{"formula": "GaHgSbTe", "sg": "R3m, #160", "xc": "HSE06+D3", "ΔHf [eV/atom]": -0.18}
{"formula": "Ni₂RhTi", "sg": "P4/mmm, #123", "xc": "r²SCAN", "ΔHf [eV/atom]": -0.56}
{"formula": "Hg₃SeTe₂", "sg": "Cc, #9", "xc": "r²SCAN", "ΔHf [eV/atom]": -0.21}
{"formula": "F₆Li₂Pd", "sg": "P4₂/mnm, #136", "xc": "r2SCAN+rVV10", "ΔHf [eV/atom]": -2.32}
{"formula": "Li₃Mg₂O₆Sb", "sg": "C2/m, #12", "xc": "r2SCAN+rVV10", "ΔHf [eV/atom]": -2.40}
{"formula": "BiNiSe", "sg": "P2₁3, #198", "xc": "r2SCAN+rVV10", "ΔHf [eV/atom]": -0.27}
{"formula": "Al₂Mn₂Sb", "sg": "C2/m, #12", "xc": "r²SCAN", "ΔHf [eV/atom]": -0.02}
{"formula": "CaCl2-type platinum dioxide", "xc": "r²SCAN", "ΔHf [eV/atom]": -0.62, "measured": "PtO2 (phase not stated): formation enthalpy -134 kJ/mol (298 K)"}